Simulation summary

| Formula | Symmetry | Case | Method | Remark | Result |
|---|---|---|---|---|---|
| aqueous speciation reaction [NbO(OH)3(H2O)2] + NH3 = [NbO(NH3)(OH)3(H2O)] + H2O | - | - | DLPNO-CCSD(T)/CBS//B3LYP-D4 plus ωB97M-V/SMD solvation with no outer waters | not checked against measurements, and ωB97M-V/SMD's mean absolute error on binding constants is 8.1 log units | log K at 25 °C 3.3 |
| B-niobium pentoxide | No. 15 | interstitial Ru | r²SCAN with HSE06 band edges | a lower state may be missing; a further charge may be stable | lowest stable charge state 1 e |
| NH<sub>2</sub>CH<sub>2</sub>CH<sub>2</sub>NH<sub>2</sub> on Al/Ni-terminated NiAl(110) | - | - | detailed balance with unit sticking on rev-vdW-DF2 | this method missed its lab check on binding energies | log10 of the desorption rate constant in s⁻¹ at 200 °C 2.8; log10 of the desorption rate constant in s⁻¹ at 300 °C 5.4; log10 of the desorption rate constant in s⁻¹ at 400 °C 7.2 |
| gaseous tris(dimethylamino)(methyl)silane (SiMe(NMe2)3) | - | C atom (bonded to 3 H and Si), isolated gas-phase molecule | RPBE ΔSCF on r²SCAN+rVV10 geometries | - | C 1s binding energy (referenced to the vacuum level, calibrated to one measured line) 289.47 eV; C 1s CLS relative to C coordinated to 4 H in an isolated CH<sub>4</sub> molecule -1.37 eV |
| Ta(N(CH<sub>3</sub>)<sub>2</sub>)(ads) on Al<sub>3</sub>Ta(110) with outermost Al layer | - | - | rev-vdW-DF2 | this method missed its lab check | E<sub>f</sub> (vs. Ta(s), CH<sub>4</sub>(g), NH<sub>3</sub>(g), H<sub>2</sub>(g)) 2.46 eV |
| reaction ReO<sub>2</sub>Cl<sub>3</sub>(g) + e⁻ → ReOCl<sub>3</sub>⁻(g) + O(g) | - | - | PBE0-D3(BJ)//ωB97X-D3(BJ) | not checked against measurements | thermodynamic threshold energy at 0 K 1.85 eV |
| bare (111)-oriented copper surface | - | surface Cu atom (bonded to 9 Cu, and to F of the adsorbate; level with the adsorbate-free surface's top heavy atom; one of 6 alike) beside reacted SF6 (split into F3S (with no bond to the surface) and 3 × F (on Cu)), adsorbed at an areal density of 1.14/nm² | r²SCAN on r²SCAN+rVV10 geometries | other products may be lower | Cu Bader charge (ground state) 0.17 e; QTAIM charge of Cu in the presence of the core hole, including the hole's charge 0.66 e |
| gas-phase reaction WF6 + HOSiH2OSiH2OH → W(OSiH2OSiH2OH)F5 + HF | - | path: proton relay through the neighboring OH; second reactant: a molecular model of a pair of neighbouring silanols; surface modeled: silica | PBE0-D3(BJ)//ωB97X-D3(BJ) | not checked against measurements; the direct proton transfer may be lower | ΔH‡(298 K) relative to separated reactants on the singlet surface 46.7 kJ mol⁻¹ |
| the gas-phase ion-pair formation e⁻ + RuCl2Br → RuCl2⁺ + Br⁻ + e⁻ | - | - | CCSD(T)//ωB97X-D3(BJ) | not checked against measurements | thermodynamic threshold energy at 0 K 8.40 eV |
| isolated Ru adatom on one Mo layer pseudomorphic with Ta(110) | - | - | transition-state theory on PBEsol with r²SCAN+rVV10's prefactor | not checked against measurements; the added element's arrangement is assumed | Γ<sub>hop</sub> per path in the easiest direction at 25 °C 0.10 s⁻¹; Γ<sub>hop</sub> per path in the easiest direction at 100 °C 50 s⁻¹; Γ<sub>hop</sub> per path in the easiest direction at 250 °C 59000 s⁻¹; Γ<sub>hop</sub> per path in the easiest direction at 400 °C 3e+06 s⁻¹ |
| (0001) surface of β-Si<sub>3</sub>N<sub>4</sub> with NH<sub>2</sub> and NH coverages of 6.0 and 6.0 nm⁻² | - | F atom (bonded to Ta; accepting an H bond from N; one of 5 alike) of intact adsorbed TaF5, adsorbed at an areal density of 0.67/nm² | PBEsol ΔSCF on r²SCAN+rVV10 geometries | its lab check passed, but had no case like this | E<sub>B</sub>(F 1s) (adsorbate-free surface E<sub>vac</sub> = 0, calibrated to one experimental line) 689.59 eV |
| SiCl<sub>3</sub>CH<sub>3</sub> on Co/Si-terminated CoSi(100) | - | - | detailed balance with unit sticking on rev-vdW-DF2 | this method missed its lab check on binding energies; an adsorbed state has a lower form, perhaps behind a barrier | log10 of the desorption rate constant in s⁻¹ at 200 °C 9.8; log10 of the desorption rate constant in s⁻¹ at 300 °C 10.9; log10 of the desorption rate constant in s⁻¹ at 400 °C 11.6 |
| cubic tungsten | No. 229 | Si diffusion by exchange with a vacancy, on the W sublattice, in a pair with one W vacancy | r2SCAN | - | Bader charge on Si at the saddle point -0.43 e; Si magnetic moment at the saddle point 0.0 μ_B; V<sub>rel</sub> (saddle point) -8.0 Å3; shortest Si–W separation in the transition-state geometry 2.65 angstrom |
| amorphous SiO2 with 2.1 OSiMe3 and 2.1 OH per nm² | - | surface Si atom (bonded to O and 2 C, and to F of the adsorbate; 1.3 Å below the adsorbate-free surface's top heavy atom) beside reacted MoF6 (split into CH3F5Mo (with CH3 from the slab, with no bond to the surface) and F (on Si)), adsorbed at an areal density of 0.69/nm² | r²SCAN on r²SCAN+rVV10 geometries | one small patch, and a learned potential made the glass; the surface is metastable, as it has a lower form; other products may be lower | Si Bader charge (ground state) 3.01 e; QTAIM charge of Si in the presence of the core hole, including the hole's charge 2.55 e |
| reaction Mo(N(CH3)2)(NH2)* → Mo(HN(CH3)2)(NH)* on Mo/N-terminated β-Mo2N(001) | - | - | harmonic transition-state theory on RPBE//rev-vdW-DF2 | - | log₁₀ of the forward rate constant k<sub>f</sub> (s⁻¹) at 200 °C -1.9; log₁₀ of the forward rate constant k<sub>f</sub> (s⁻¹) at 300 °C 0.9; log₁₀ of the forward rate constant k<sub>f</sub> (s⁻¹) at 400 °C 2.9; lg(k<sub>rev</sub>/s⁻¹) at 300 °C 5.4 |
| monoclinic molybdenum tetraphosphide | No. 15 | at the r2SCAN equilibrium geometry, lattice constants ordered a < c < b | r²SCAN + spin-orbit coupling + Boltzmann transport with a constant mean free path | not checked against measurements; its Fermi surface is small, so slight doping could change this greatly | transverse ordinary magnetoresistance Δρ/ρ<sub>0</sub> (three-axis mean, B × mean free path = 100 T·nm) 3.4 %; transverse ordinary magnetoresistance Δρ/ρ<sub>0</sub> (three-axis mean, B × mean free path = 1000 T·nm) 170 %; orbital magnetoresistance with field parallel to current (average of three axes, B times mean free path = 100 T nm) 0.63 %; orbital magnetoresistance with field parallel to current (average of three axes, B times mean free path = 1000 T nm) 8.1 % |